Computed values

YAG (Y3Al5O12) (Ia-3d), Sr on Al's site, on the 16a site with 6 O neighbours at a mean 1.92 Å
functional: DD-RSH-CAM
dNN(Sr–O) at q = +1: 2.30 angstrom
displacement of Sr from the lattice site in charge state +1: 0.24 angstrom
dNN(Sr–O) at q = -1: 2.31 angstrom
displacement of Sr from the lattice site in charge state -1: 0.00 angstrom